HSE06 (relaxed in HSE06) + transition-state theory with r2SCAN prefactors run on oxygen vacancy in amorphous indium–gallium–zinc oxide (In:Ga:Zn atomic ratio 3:1:1), sample #8, 168 atoms (remark: a learned potential made the glass; not checked against measurements) finished: activation energy of the defect diffusion coefficient, charge +2, 100–400 °C = 1.54 eV, log₁₀(D₀ / cm² s⁻¹) for charge state +2, 100–400 °C = -2.1